Calculated properties

Ir2Cu3Al3 [P3m1], (11-20) surface, 6.2 Å film by DFT (r2SCAN) -> surface energy 1.7 J/m²
(110) Ru₄Sc₃V surface [No. 123], 4.4 Å thin film by DFT-PBEsol -> surface energy 2.1 J/m²
(100) Bi₂O₂S surface [No. 58], 3.8 Å thin film by r2SCAN+rVV10 -> surface energy 0.6 J/m²
(100) GeScTe surface [No. 129], 17.2 Å thin film by DFT (r2SCAN) -> surface energy 0.9 J/m²
(111) Ge₃U surface [No. 221], 7.2 Å thin film by DFT-PBEsol -> surface energy 1.4 J/m²
(100) Au₂InSb surface [No. 59], 6.6 Å thin film by DFT (LDA) (remark: doubtful: it includes the strain energy of another functional's geometry) -> surface energy 1.0 J/m²
(110) AuIn₃Zr₄ surface [No. 123], 8.8 Å thin film by DFT-PBEsol -> surface energy 1.5 J/m²
(101) Pd₅Sc₄Y surface [No. 123], 13.0 Å thin film by hybrid DFT (HSE06) (remark: doubtful: it includes the strain energy of another functional's geometry) -> surface energy 1.5 J/m²